Computed values

WC predicts that SnPbTe2 (space group P4/mmm) has a mixing energy relative to PbTe and SnTe in the Fm-3m structure of 5.895 meV per atom.